Simulation summary

* rubidium bismuth oxide Rb$_{3}$BiO$_{3}$ (P2$_{1}$3): DFT-r2SCAN G 8.7 GPa, Young's modulus 22.7 GPa, Poisson's ratio 0.30, theoretical density 5.03 g cm⁻³, K 19.4 GPa, universal anisotropy index A^U 0.15
* calcium yttrium oxide CaY$_{2}$O$_{4}$ (Cmcm): DFT-r2SCAN G 52.5 GPa, Young's modulus 139 GPa, Poisson's ratio 0.32, theoretical density 4.74 g cm⁻³, K 129 GPa, universal anisotropy index A^U 3.2
* cadmium zinc oxide CdZnO$_{2}$ (Pmn2$_{1}$): DFT-r2SCAN G 26.0 GPa, Young's modulus 72.9 GPa, Poisson's ratio 0.40, theoretical density 6.31 g cm⁻³, K 122 GPa, universal anisotropy index A^U 2.8
* C$_{5}$H$_{10}$N$_{2}$O$_{2}$ (P2$_{1}$/c): r2SCAN+rVV10 G 6.1 GPa, Young's modulus 16.2 GPa, Poisson's ratio 0.32, theoretical density 1.33 g cm⁻³, K 14.8 GPa, universal anisotropy index A^U 8.7
* LaYSbO2 (I4mm): DFT-r2SCAN G 31.5 GPa, Young's modulus 82.6 GPa, Poisson's ratio 0.31, theoretical density 5.95 g cm⁻³, K 72.3 GPa, universal anisotropy index A^U 0.98
* Hg$_{2}$GeO$_{4}$ (Fddd): DFT-r2SCAN G 21.3 GPa, Young's modulus 57.9 GPa, Poisson's ratio 0.36, theoretical density 8.60 g cm⁻³, K 42.7 GPa, universal anisotropy index A^U 5.4
* Cu$_{2}$SiO$_{3}$ (Cmc2$_{1}$): DFT-r2SCAN G 16.1 GPa, Young's modulus 44.8 GPa, Poisson's ratio 0.39, theoretical density 4.72 g cm⁻³, K 53.3 GPa, universal anisotropy index A^U 21
* Sc2Pd3Ag3 (P63/mmc): DFT-r2SCAN G 40.0 GPa, Young's modulus 109 GPa, Poisson's ratio 0.36, theoretical density 9.10 g cm⁻³, K 129 GPa, universal anisotropy index A^U 0.35
* calcium indium germanide Ca$_{2}$InGe (Amm2): DFT-r2SCAN G 32.7 GPa, Young's modulus 78.3 GPa, Poisson's ratio 0.20, theoretical density 3.99 g cm⁻³, K 43.0 GPa, universal anisotropy index A^U 0.20
* yttrium palladium silicide Y$_{4}$Pd$_{3}$Si (Pmm2): DFT-r2SCAN G 26.9 GPa, Young's modulus 73.3 GPa, Poisson's ratio 0.36, theoretical density 6.48 g cm⁻³, K 88.1 GPa, universal anisotropy index A^U 0.53
* barium palladium indium germanide BaPdInGe$_{2}$ (I4mm): DFT-r2SCAN G 31.8 GPa, Young's modulus 82.4 GPa, Poisson's ratio 0.30, theoretical density 7.07 g cm⁻³, K 67.8 GPa, universal anisotropy index A^U 0.08
* chromium cobalt phosphide CrCo$_{3}$P$_{4}$ (Pm): DFT-r2SCAN G 125 GPa, Young's modulus 301 GPa, Poisson's ratio 0.21, theoretical density 6.37 g cm⁻³, K 166 GPa, universal anisotropy index A^U 0.37